Ni3Cu5In4 (10-10) surface (P-3m1), 3.7 Å film
functional: r²SCAN
work function: 4.29 eV

NiSnTe4 (P2/m), neutral vacancy on the Te sublattice (V_Te) (next to 2 Ni), 24-atom cell, from the pure elements
functional: MACE-MPA-0 (machine-learned potential)
formation energy: 0.57 eV

TbFe4Al8 (I4/mmm), neutral H interstitial, 26-atom cell
functional: PBEsol
largest shift of a host atom: 0.054 Å

Ca2Rh3Zn (R-3m), Ga replacing Zn (Ga_Zn), 1 in 4
functional: PET-OMat-S (machine-learned potential)
substitution energy: -0.68 eV

K2CrOF5 (Cmcm)
functional: DD-r2SCANH
calculated widest gap near the Fermi level: 7.053 eV
calculated gap between filled and empty levels: 7.053 eV
largest spin moment on one atom: 1.456 μB

Fe4RhNi3 (Pmma), Pd replacing Ni (Pd_Ni) (site 3 of 3), 1 in 12
functional: r²SCAN
density of states within about 0.4 eV of the Fermi level: 0.744 states/eV per atom
spin polarisation near the Fermi level: -56.65 %
net spin moment of the cell: 56.2 μB
largest spin moment on one atom: 3.023 μB

Sr3Lu2O5Te (P4/mmm)
functional: HSE06
lattice constant a: 4.304 Å
lattice constant c: 11.33 Å
density: 6.490 g/cm³
mean distance to the nearest neighbour: 2.429 Å
mean distance from Sr to its 4 nearest neighbours: 2.737 Å

Y4Ir2Pd (R-3m), Lu replacing Y (Lu_Y) (7-fold site), 1 in 16
functional: PET-OMat-S (machine-learned potential)
substitution energy: -0.23 eV

GaAlSb2 (I-42d), Hg replacing Al (Hg_Al), 1 in 10
functional: r²SCAN
substitution energy: 1.18 eV

Cu2Al (11-20) surface (P-3m1), 8.2 Å film
functional: EAM (force field)
surface energy: 1.29 J/m2

MnWN2 (P63/mmc), neutral vacancy on the Mn sublattice (V_Mn), 32-atom cell
functional: HSE06
density of states within about 0.4 eV of the Fermi level: 0.157 states/eV per atom
spin polarisation near the Fermi level: 94.97 %
net spin moment of the cell: 33 μB
largest spin moment on one atom: 4.044 μB

BaRh2P2 (I4/mmm), neutral Rh-on-P antisite defect (Rh_P), 25-atom cell, from the pure elements
functional: PBEsol
formation energy: 1.48 eV

ZrPtGe (001) surface (Pnma), 7.7 Å film
functional: PBEsol
calculated band gap: 0.00 eV

Co3PdNi4 (Pmm2), Au replacing Co (Au_Co) (next to 6 Co, 2 Ni and 4 Pd), 1 in 12
functional: r²SCAN
lattice constant a: 2.534 Å
lattice constant b: 3.521 Å
lattice constant c: 10.29 Å
mean distance from the doped site to its 12 nearest neighbours: 2.648 Å
change in volume per atom: 2.251 %

1T-TaS2, Zn replacing Ta (Zn_Ta), 11.1% Zn
functional: HSE06+D3(BJ)
density of states within about 0.4 eV of the Fermi level: 0.305 states/eV per atom

Al5GaSe6 (Cm)
functional: LDA
formation energy: -0.66 eV/atom